compound & symmetry & theory & calculated band gap E$_g$ [eV] \\
\hline
rhombohedral CdPbPAs & No. 160 & r2SCAN+SOC & 0.00 \\